{"formula": "reaction Al(acac)(CH3)2* → Al(CH3)2* + acac* on Mo(321)", "case": "acac: acetylacetonate", "xc": "r²SCAN+rVV10//rev-vdW-DF2", "remark": "the same calculation in rev-vdW-DF2 missed its lab check; the barrier may be far too high, as the path may not begin at the reactant's lowest pose", "activation barrier from the adsorbed reactant [eV]": 1.03, "energy of the transition state relative to the gas-phase reactant [eV]": -3.09}
{"formula": "CH3C(CH3)CH3(a) → CH3C(CH2)CH3(a) + H(a) on the Ru(10-11) facet", "xc": "r²SCAN+rVV10//rev-vdW-DF2", "remark": "the same calculation in rev-vdW-DF2 missed its lab check", "activation barrier from the adsorbed reactant [eV]": 0.01}